Within ωB97X-D3(BJ), gaseous MnCp(CO)2(N2)⁺ (doublet, cation of: dicarbonyl(cyclopentadienyl)(dinitrogen)manganese) is found to have a Hirshfeld spin population on each CO ligand of 0.00 and a Hirshfeld spin population on the dinitrogen ligand of 0.04.